Task: estimate the PBE result for In6TeO12 (R-3) (remark: doubtful).
Answer: direction-averaged hole mass m_h (harmonic mean) 1.670 m_e

Task: estimate the PBE result for wurtzite SiGe (P6_3mc).
Answer: direction-averaged hole mass m_h (harmonic mean) 0.165 m_e

Task: estimate the LDA result for orthorhombic perovskite barium metatitanate (+0.75% biaxial strain in the (010) plane) (remark: doubtful).
Answer: direction-averaged hole mass m_h (harmonic mean) 1.165 m_e

Task: estimate the PBE result for the scandium indium aluminum nitride Sc3InAlN5 (R3m) (+1% uniaxial strain along [1-100]).
Answer: direction-averaged hole mass m_h (harmonic mean) 0.631 m_e, strain energy per atom 1.011 meV per atom and applied uniaxial stress (σ > 0 for tension) 2.998 GPa

Task: estimate the PBE+U result for titanium orthosilicate (C2) (remark: doubtful).
Answer: direction-averaged hole mass m_h (harmonic mean) 1.691 m_e

Task: estimate the PBE result for Sc4AlGaN6 (C2/m).
Answer: direction-averaged hole mass m_h (harmonic mean) 0.432 m_e

Q: What does r2SCAN+D3(BJ)-ATM give for Ge2CO6 (C222) (remark: doubtful)?
A: The direction-averaged hole mass m_h (harmonic mean) is 3.356 m_e.

Task: estimate the PBE result for the zinc aluminum tin nitride ZnAl6SnN8 (Pm) (-4.5% uniaxial strain along [010], other dimensions held).
Answer: direction-averaged hole mass m_h (harmonic mean) 0.707 m_e and applied uniaxial stress (σ > 0 for tension) -16.18 GPa